r2SCAN with independent particles and HSE06's gap, at long wavelengths run on InGaSe2 (space group P63mc) finished: independent-particle birefringence Δn in the long-wavelength limit = 0.115, static refractive index in the independent-particle approximation = 2.75
r2SCAN with independent particles and G0W0's gap, at long wavelengths run on IrB (space group F-43m) finished: independent-particle birefringence Δn in the long-wavelength limit = 0.000, static refractive index in the independent-particle approximation = 7.14